Calculated properties

As_Si in tetragonal RhCaSi in P4/nmm, tetragonal (1 in 8) was studied in LDA, where its DOS within ~0.4 eV of E_F equals 0.531 states/eV per atom.

Neutral Al_i in tetragonal AlInLa14 in P4/mmm, tetragonal (32-atom cell, from the pure elements) was studied in PBEsol, where its energy of formation equals -0.04 eV.

The (10-10) surface plane of trigonal InAg2ScO4 in P-3m1, trigonal (8.4 Å film) was studied in r2SCAN, where its calculated minimum direct band gap equals 1.726 eV.

Within HSE06, neutral Pd_Hf in hexagonal Pd6TaHf in P63/mmc, hexagonal (32-atom cell, from the pure elements) (remark: doubtful: it includes the strain energy of another functional's geometry) is found to have an energy of formation of 2.67 eV.